Simulation summary

Calculations on Ce-doped t-HfO2 (P42/nmc) at 6.25% of cation sites, with dopants filling successive neighbouring cation planes perpendicular to the polar-phase b axis (stress-free, Hf30Ce2O64 cell) with DFT (LDA) (remark: the same calculation in r2SCAN+rVV10 missed its lab check; functionals disagree widely) yield a mean strain-clamped static permittivity, electronic plus ionic of 51.9, a lowest eigenvalue of the clamped static dielectric tensor of 19.9, an intermediate principal static dielectric constant (strain-clamped) of 66.1 and a highest principal component of the static clamped-strain permittivity of 69.8.
With HSE06 on r2SCAN geometries, we obtain for an O atom (bonded to 2 Ga and 1 Zn; 2.80 Å from the defect) at an O vacancy holding one H (charge -1; as H on metal; the missing O was bonded to 3 In and 1 Ga; nearest metals Ga at 2.0 Å, In at 2.2 Å, In at 2.3 Å, In at 2.7 Å and In at 3.0 Å) in amorphous InGaZnO4 with a low mass density of 5.53 g cm⁻³ (remark: such values missed their lab check; a learned potential made the glass; metals trap two of the electrons, and in HSE06 such forms are almost never as stable as charge +1) an oxygen-17 quadrupolar coupling C_Q of 5.09 MHz.
Calculations on solid W(C16H20)H2 (C16H20 has SMILES CC(C)(c1ccc[cH-]1)C(C)(C)c1ccc[cH-]1) (molecular crystal, space group C2/c, 4 formula units per primitive cell, hypothetical packing copied from the Mo analogue) with PBE0-D4//rev-vdW-DF2 (remark: the same calculation in rev-vdW-DF2 missed its lab check on differences between like compounds) yield a static-lattice sublimation energy of 110.9 kJ/mol, a sublimation enthalpy at 298 K from the static energy with a −2RT correction of 105.9 kJ/mol and a ΔE_disp (D4 part of the static sublimation energy) of 114.2 kJ/mol.
With TASK on r2SCAN geometries, we obtain for monoclinic β-Ga2O3 (C2/m) with 2.78% of the O atoms replaced by Br (1.6×10²¹ cm⁻³) (periodic array of neutral dopants, site beside 3 Ga (1 of them tetrahedral), at the undoped r2SCAN lattice, no spin-orbit coupling) (remark: not checked against measurements; forms that distort the whole host were lower) a free-electron-to-donor ratio n/N_D of 1.
Calculations on (O2)_i in amorphous In–Ga–Zn–O (In:Ga:Zn = 1:1:2) (at a site beside a void where it rests at charge 0 as a triplet O2 molecule, with O bonded to no metal, and O bonded to no metal) with DFT-HSE06 (remark: a learned potential made the glass; not checked against measurements, and a related check on crystals missed; one site in one model) yield a (0/2−) CTL below the CBM of 0.35 eV, a (0/−) CTL below the CBM of 0.30 eV and a (−/2−) CTL below the CBM of 0.40 eV.
With HSE06 ΔSCF on r2SCAN+rVV10 geometries, we obtain for a C atom (in C2H5S; bonded to 2 H, C and S) of the adsorbed product of the step OH* + EtSH → SEt* + H2O on ZrO2(-111) (monoclinic, hydroxylated, bridging OH at 4.5 nm⁻²) (coverage 0.75 per nm²) (remark: not checked against measurements; the product may have lower forms) a core-level C 1s binding-energy shift (relative to C bonded to 2 H, C and S in gaseous EtSH) of -2.17 eV.
With vdW-DF2, we obtain for TiI4 on clean Ru(0001) (coverage 0.99 per nm², intact) (remark: the same calculation in r2SCAN+rVV10 missed its lab check; partly dissociated, with a bond stretched by over 18%; at best metastable, as a reacted form is lower in r2SCAN+rVV10) an adsorption energy, negative when adsorption is favourable of -3.20 eV.
With vdW-DF2, we obtain for HexSH adsorbed on Mo(110), with half a layer of O in threefold hollows (2×1) (coverage 0.89 per nm², reacted: split into C6H13S (on Mo) and H (on Mo), 1 S-H bond opened) (remark: not checked against measurements; other products may be lower) a ΔE_ads, reactive, from the gas phase (exothermic < 0) of -1.73 eV.